formula, symmetry, case, method, independent-particle refractive index n(λ → ∞) from the HSE06 band structure, HSE06 independent-particle birefringence in the long-wavelength limit
CsBPO4F, P2_13, wavelength: 589, "HSE06 with independent particles, at long wavelengths", 1.55, 0.000
NbO(PO4), P4/n, wavelength: 589, "HSE06 with independent particles, at long wavelengths", 1.89, 0.103